Computed values

Hf₆O (P3̄1c) by r2SCAN meta-GGA -> heat of formation -0.86 eV/atom
ZnAl₃As₃S (Pmn2₁) by HSEsol -> heat of formation -0.66 eV/atom
SiBCP (P3m1) by HSE06 hybrid DFT -> heat of formation -0.25 eV/atom
Ca₃ThGe₄ (Pmm2) by r2SCAN meta-GGA -> heat of formation -0.73 eV/atom